Computed values

Within DFT-r2SCAN, the (110) facet of FeCo$_2$Pt (P4mm, No. 99) (7.4 Å slab) is found to have a work function of 4.8 eV.